Calculated properties

Compound & Space group & Case & Theory & Result \\
\hline
Ta₅MnRu₆ & Immm & - & r2SCAN with spin–orbit coupling & orbital moment μL of Mn for spins parallel to the c axis 0.019 Bohr magnetons; Mn orbital moment for magnetization along the a axis 0.020 Bohr magnetons \\
bismuth copper oxyselenide (BiCuOSe) & P4/nmm & oxygen-site fluorine, under the most favorable growth conditions for the defect & r2SCAN with HSE06 band edges & ΔEf(q = +1) with the Fermi energy at the VBM 0.19 eV \\
CdI2-type titanium dichloride & P-3m1 & - & r2SCAN with spin–orbit coupling & Ti orbital moment for magnetization along [0.50 1 −0.19] -0.027 Bohr magnetons \\
Nb₆PdAu & Cmmm & - & r²SCAN & magnitude of the Au quadrupole coupling constant 70.2 MHz; maximum gold nuclear quadrupole resonance (NQR) frequency 36.4 MHz \\
Zr₂V₃Pt & P6₃/mmc & - & r²SCAN & EFG Vzz (Pt) -14.6 ×10²¹ V/m²; platinum electric field gradient (EFG) asymmetry parameter 0.01 \\
Tl3AsO4 & P63 & - & r²SCAN & rms vibrational amplitude of thallium along a single axis at T = 298 K 0.162 angstrom; rms vibrational amplitude of arsenic along a single axis at T = 298 K 0.130 angstrom; rms vibrational amplitude of oxygen along a single axis at T = 298 K 0.166 angstrom \\
RbPtUTe3 & Cmcm & - & r2SCAN+rVV10 & rubidium electric field gradient (EFG) asymmetry parameter 0.10; EFG Vzz (Pt) -15.3 ×10²¹ V/m²; platinum electric field gradient (EFG) asymmetry parameter 0.41 \\
TeSeO₄ & Cc & tellurium-site niobium, under the most favorable growth conditions for the defect & r2SCAN with HSE06 band edges & ΔEf(q = +1) with the Fermi energy at the VBM -0.96 eV; ΔEf(q = 0) with the Fermi energy at the VBM 2.08 eV; ΔEf(q = -1) with the Fermi energy at the VBM 4.73 eV; ΔEf(q = -2) with the Fermi energy at the VBM 7.21 eV; ΔEf(q = -3) with the Fermi energy at the VBM 9.58 eV \\
FrHgI₃ & C2/m & - & r2SCAN+rVV10 & EFG Vzz (Hg) -15.2 ×10²¹ V/m²; mercury electric field gradient (EFG) asymmetry parameter 0.91; magnitude of the Hg quadrupole coupling constant 143 MHz; maximum mercury nuclear quadrupole resonance (NQR) frequency 80.5 MHz \\
Ti₂CrRh & P4/mmm & - & r²SCAN & mean spins by Hirshfeld partitioning (Cr) 1.65 μB \\
Y4CoGa3 & Pmm2 & - & r2SCAN with spin–orbit coupling & magneto-crystalline anisotropy energy density K_MCA 0.19 MJ/m³; magnetic anisotropy energy (MAE) 0.22 meV per magnetic atom \\
dihydrogen telluride (H₂Te) & P2₁/m & - & r2SCAN+rVV10 & luminous transmittance of a 10 nm thick film 74 % \\
Bi2ZnMnO6 & R3 & - & r2SCAN+U & rms vibrational amplitude of bismuth along a single axis at T = 0 K 0.032 angstrom; rms vibrational amplitude of zinc along a single axis at T = 0 K 0.041 angstrom; rms vibrational amplitude of manganese along a single axis at T = 0 K 0.035 angstrom; rms vibrational amplitude of oxygen along a single axis at T = 0 K 0.057 angstrom \\
AgAu4Zn4 & I4/m & 197Au Mössbauer spectrum & r²SCAN & Mössbauer quadrupole splitting of gold 0.55 mm/s; EFG Vzz (Au) 5.02 ×10²¹ V/m²; gold electric field gradient (EFG) asymmetry parameter 0.40 \\
Ca₂HfPt₄Ga₃ & P-4m2 & - & r²SCAN & EFG Vzz (Hf) 6.67 ×10²¹ V/m² \\
ZnBeTe₂ & Pmn2₁ & - & r2SCAN with spin–orbit coupling & intrinsic electron or hole concentration at 900 K 2e+14 cm⁻³ \\
Na₆AgCl₈ & Fm-3m & - & HSE06 & computed E_gap 0.69 eV \\
Pd₂Cu₂AgAu₂ & C2/m & - & r²SCAN & magnitude of the Au quadrupole coupling constant 76.2 MHz; maximum gold nuclear quadrupole resonance (NQR) frequency 38.5 MHz \\
Ti₄NiAu & P4/mmm & - & r2SCAN with spin–orbit coupling & magneto-crystalline anisotropy energy density K_MCA -0.012 MJ/m³; magnetic anisotropy energy (MAE) -0.0023 meV per magnetic atom \\
BiCm₃O₃ & C2/m & - & r2SCAN shifted to the HSE06 gap & computed absorption edge offset above Eg 0.26 eV; optical absorption edge at 10 μm⁻¹ (direct transitions only) 1.85 eV \\
Fe₄Ir & I4/m & - & r2SCAN with spin–orbit coupling & magneto-crystalline anisotropy energy density K_MCA -5.51 MJ/m³; magnetic anisotropy energy (MAE) -0.54 meV per magnetic atom \\
LaIrGa & P6₃/mmc & recoil-free γ-ray resonance absorption by iridium-193 & r²SCAN & Mössbauer quadrupole splitting of iridium 4.89 mm/s; EFG Vzz (Ir) 31.7 ×10²¹ V/m²; iridium electric field gradient (EFG) asymmetry parameter 0.00 \\
Y3AgAu2In3 & P-62m & - & r²SCAN & magnitude of the Au quadrupole coupling constant 208 MHz; maximum gold nuclear quadrupole resonance (NQR) frequency 104 MHz \\
KLi₄NbO₅ & P-1 & oxygen monovacancy, crystallographic site 2i, (x, y, z) = (0.42, 0.71, 0.87) & r2SCAN with HSE06 band edges & classical hole capture barrier (q = +1) 0.76 eV \\